Q: What does r²SCAN give for the (001) face of Y2Sb (P4/nmm) (d_slab = 8.4 Å)?
A: The N(E) within ~0.2 eV of E_F is 0.849 states/eV per atom.

Q: What does HISS give for the (311) face of Pd3Cu (Pm-3m) (d_slab = 11.5 Å) (remark: doubtful)?
A: The N(E) within ~0.2 eV of E_F is 0.606 states/eV per atom.

Task: estimate the r2SCAN+rVV10 result for the (0001) face of NiSnSb (R-3m) (d_slab = 21.1 Å).
Answer: N(E) within ~0.2 eV of E_F 0.505 states/eV per atom

Q: What does GGA-PBEsol give for the (10-11) face of AlB2-type MgB2 (P6/mmm) (d_slab = 8.5 Å)?
A: The N(E) within ~0.2 eV of E_F is 0.263 states/eV per atom.

Q: What does BEEF-vdW give for a film, in (100) orientation, of ScNiSn (roughly 10 Å in thickness, outermost Sn sites occupied by Si)?
A: The N(E) within ~0.2 eV of E_F is 0.588 states/eV per atom.

Task: estimate the SOGGA result for the (110) face of La2YNi (P4mm) (d_slab = 7.4 Å).
Answer: N(E) within ~0.2 eV of E_F 1.363 states/eV per atom

Q: What does rev-vdW-DF2 give for a film, in (010) orientation, of Hf2Co2Zn (slab thickness of about 10 Å, indexed in the ordered cell, Co atoms nearest the surface replaced with Cu)?
A: The N(E) within ~0.2 eV of E_F is 0.901 states/eV per atom.

Q: What does GGA-PBEsol give for AlNbC2 (R-3m)?
A: The N(E) within ~0.2 eV of E_F is 0.189 states/eV per atom and the avg. Fermi velocity v_F is 6.736 10⁵ m/s.